{"formula": "tetragonal U2N2Se", "sg": "I4/mmm", "xc": "r2SCAN", "formation energy [eV/atom]": -1.77}